H2Mn2O3 (P-3m1) / sX-LDA (remark: not the ground state) / maximum atom-resolved spin moment: 4.688 μB
NbSSe (P3m1) / r2SCAN+D3(BJ) / formation enthalpy: -1.12 eV per atom